First-principles data

a Pca2_1 HfO2 (010) slab in vacuum (3 cation layers) (c as the polar axis, unpassivated) was studied in HSE06 on r2SCAN+rVV10 geometries (remark: not checked against measurements), where its polymorph energy of the bulk from which the slab was cut, measured from the monoclinic (P21/c) bulk equals 72.4 meV per cation.
Within r2SCAN on r2SCAN+rVV10 geometries, a Pca2_1 Hf0.5Zr0.5O2 (010) slab in vacuum (4 cation layers) (polar direction c, Hf/Zr/Hf/Zr plane sequence, each surface loses 2 O per 27 Å² cell and gains 2 F per O lost) (remark: not checked against measurements) is found to have a polymorph energy of the bulk from which the slab was cut, measured from the monoclinic (P21/c) bulk of 54.6 meV per cation.